With PBEsol, we obtain for Al5PAs3Sb in Imm2, no. 44 (ordered, space group Imm2, 20% unlike pairs) a V/N of 23.5 A^3/atom.